LDA gives Al1 As4 Ga2 In1 (Cm) (-0.75% [001] uniaxial strain) an electron effective mass of 0.04 m_e.